Computed values

Calculations on ordered W0.5Mo0.5SeTe (Pm) with GLLB-SC yield a mh* (harmonic average over directions) of 1.205 m_0.